Computed values

La2Ir4GaSn3 intermetallic (space group #115) by DFT (r2SCAN) → energy of formation -0.69 eV/atom
LuYMg6 intermetallic (space group #123) by DFT (LDA) (remark: doubtful: it includes the strain energy of another functional's geometry) → energy of formation -0.03 eV/atom
Tl2ZnS2 (thallium zinc sulfide) (space group #72) by PET-OMAD-S (machine-learned potential) → energy of formation -0.44 eV/atom
NbRuIr2 intermetallic (space group #123) by DFT-PBEsol → energy of formation -0.51 eV/atom
MgSnZn2O4 (space group Imm2) by HSE06+D3(BJ) (remark: doubtful: it includes the strain energy of another functional's geometry) → energy of formation -1.45 eV/atom
TiZr2Se3Te2S (space group #8) by rev-vdW-DF2 → energy of formation -1.17 eV/atom
Mg2CoAs2O8 (space group #2) by DFT-PBEsol → energy of formation -1.71 eV/atom
EuAuTeF (space group #129) by SevenNet-l3i5 (machine-learned potential) → energy of formation -1.81 eV/atom
MoSi2 (molybdenum silicide) (space group #123) by hybrid DFT (HSE06) (remark: doubtful: it includes the strain energy of another functional's geometry) → energy of formation -0.08 eV/atom; vs expt.: MoSi2 (I4/mmm): formation enthalpy = -131.9 kJ/mol (298 K)
Fe3Zn intermetallic (space group #166) by optPBE-vdW → energy of formation 0.13 eV/atom
Bi5SbS4Te5 (space group #156) by GAM (remark: doubtful: it includes the strain energy of another functional's geometry) → energy of formation -0.11 eV/atom
LiNCO (space group #148) by hybrid DFT (HSE06) → energy of formation -0.23 eV/atom
Mg2ZnS2Te (space group P3m1) by DFT (r2SCAN) → energy of formation -1.07 eV/atom
Ba3ScAlO6 (barium scandium aluminum oxide) (space group #63) by hybrid DFT (HSE06) → energy of formation -3.06 eV/atom
Ba4Hg2AsP3 (space group #1), P1 ordered phase, 44% dissimilar pairs by MACE-MPA-0 (machine-learned potential) → energy of formation -0.81 eV/atom
Hf4Pt4TlInSb2 (space group I-4) by r2SCAN+rVV10 → energy of formation -0.97 eV/atom